DFT results

crystal, symmetry, case, functional, remark, result
Fe3Co4NiB4, Amm2, -, hybrid DFT (HSE06), -, density of electronic states g(E) within roughly 0.4 eV on either side of the Fermi level 0.294 states/eV per atom; spin polarization near EF -26.67 %; largest local spin magnetic moment μ_spin 2.901 μ_B
BaPt2Sb2, C2/m, "neutral Sb vacancy (4-fold site), 40-atom cell", DFT (r2SCAN), -, mean outward relaxation of the nearest neighbours around the defect 0.197 angstrom; maximum displacement of a host atom from its unrelaxed position 0.213 angstrom
Pb3SnSe4, C2/m, -, hybrid DFT (HSE06), -, theoretical direct band gap 0.472 eV
TaCuZn2, "P4mm, No. 99", "Hg(Zn) center (next to 4 Ta and 8 Zn), 1 out of 16", DFT (PBEsol), -, density of electronic states g(E) within roughly 0.4 eV on either side of the Fermi level 0.411 states/eV per atom
FeRhSe2, P-4m2, -, rVV10, -, unit cell dimension a 3.864 angstrom; c-axis lattice parameter 5.376 angstrom
RbLi2AcBiSb, "C2/m, No. 12", -, DFT (PBEsol), doubtful, total (electronic + ionic) dielectric constant 20.0
ordered NbWS0.5Te3.5, "P3m1, No. 156", "neutral Nb(W) center (next to 3 S and 3 Te), supercell size: 36 atoms", r²SCAN+rVV10, -, density of electronic states g(E) within roughly 0.4 eV on either side of the Fermi level 0.527 states/eV per atom
ordered Mg0.8Zn0.2S0.8Te0.1Se0.1, "Cm, No. 8", -, hybrid DFT (HSE06), -, theoretical band-gap energy 2.58 eV
Ti2TaNi2Al5, P4/mbm, -, HSE12s, -, density of electronic states g(E) within roughly 0.4 eV on either side of the Fermi level 0.459 states/eV per atom
Ir2CoNiAl4, "P4/mmm, No. 123", -, BLYP, -, density of electronic states g(E) within roughly 0.4 eV on either side of the Fermi level 0.395 states/eV per atom; spin polarization near EF 6.65 %; largest local spin magnetic moment μ_spin 0.427 μ_B
Mn3Co, -, "(0001) slab, about 8 Å thick, with iridium in place of the outermost cobalt", DFT-LDA, -, work function 5.49 eV
Ca5Ge3H, Fmmm, -, hybrid DFT (HSE06), -, density of electronic states g(E) within roughly 0.4 eV on either side of the Fermi level 0.414 states/eV per atom
Sc6PtSe5, "C2/m, No. 12", "neutral V(Se) center (site 1 of 3), supercell size: 36 atoms", r²SCAN+SOC, -, density of electronic states g(E) within roughly 0.4 eV on either side of the Fermi level 0.491 states/eV per atom
CaZnAsCl, "R-3m, No. 166", "two-dimensional structure, 1-layer", HSE06+D3, -, me* 0.11 m₀
Mn2Ge, "P63/mmc, No. 194", "(10-10) facet, film 10.7 angstroms in thickness", DFT (r2SCAN), -, theoretical band-gap energy 0.00 eV
Cs2Ca2H2ClF3, Fmmm, -, DFT (PBEsol), doubtful: the cell and its end members may not have kept one structure, enthalpy of mixing ΔH_mix from the P4/mmm end members CsCaHF2 and CsCaHCl2 31.19 meV/atom
PdAgZnIn, "F-43m, No. 216", "Ni(Zn) center, 1 out of 8", DFT (r2SCAN), -, "unit cell dimension a 6.418 angstrom; doped-site bond distance d_avg, averaged over the 8 nearest neighbours 2.797 angstrom; relative change in mean atomic volume -0.777 %"
ordered In0.625Ga0.375Te0.125Se0.875, "Pm, No. 6", -, r²SCAN+D3(BJ), -, unit cell dimension a 6.877 angstrom; lattice constant b 3.951 angstrom; c-axis lattice parameter 16.80 angstrom; β angle of the conventional unit cell 90.41 °
IrNi5Zn4, P4/mmm, "(101) surface, 5.2 Å film", hybrid DFT (HSE06), doubtful: it includes the strain energy of another functional's geometry, specific surface energy 1.92 J m⁻²
Zr3Ni, "Cmcm, No. 63", -, HSEsol, -, density of electronic states g(E) within roughly 0.2 eV on either side of the Fermi level 0.829 states/eV per atom
titanium trialuminide, -, "(111) slab, about 9 Å thick, with rhodium in place of the outermost aluminum", DFT (PBEsol), -, work function 4.38 eV
Cu3PS4, P-43m, "neutral S-on-P antisite, 32-atom cell, from the pure elements", DFT (r2SCAN), -, formation energy 2.56 eV
Ta2V2C3, "C2/m, No. 12", -, DFT (PBEsol), -, formation energy -0.68 eV atom⁻¹
W3P, C2, "S substituting for P, 1 in 8", DFT-LDA, -, density of electronic states g(E) within roughly 0.4 eV on either side of the Fermi level 0.611 states/eV per atom
LuBiO2, "R-3m, No. 166", -, hybrid DFT (HSE06), doubtful: it includes the strain energy of another functional's geometry, formation energy -2.45 eV atom⁻¹
D019 WIr3, "P63/mmc, No. 194", "Ge(W) center, 1 out of 6", DFT (PBEsol), -, density of electronic states g(E) within roughly 0.4 eV on either side of the Fermi level 0.489 states/eV per atom
MgZrF6, Fm-3m, "Nb substituting for Zr, 1 in 4", DFT (r2SCAN), -, theoretical maximum bandgap in the neighbourhood of the Fermi energy 5.835 eV
Ni8Ga2Sb, "C2/m, No. 12", "(001) facet, film 10.9 angstroms in thickness", DFT (r2SCAN), -, work function 4.56 eV
monoclinic indium orthotantalate, -, -, hybrid DFT (HSE06), -, theoretical maximum bandgap in the neighbourhood of the Fermi energy 5.324 eV; theoretical energy of the lowest unoccupied state relative to the highest occupied state 5.324 eV
Na2LaYSe4, "P2/m, No. 10", "neutral La(i) center, 32-atom supercell, elemental reference states", DFT (PBEsol), -, formation energy 0.20 eV
zirconium monosulfide, -, "(100) slab, about 9 Å thick, with selenium in place of the outermost sulfur", DFT (PBEsol), -, work function 3.58 eV
Ir3Rh5, "Pmm2, No. 25", "neutral V(Ir) center (site 1 of 2), supercell size: 32 atoms", DFT (PBEsol), -, density of electronic states g(E) within roughly 0.4 eV on either side of the Fermi level 1.191 states/eV per atom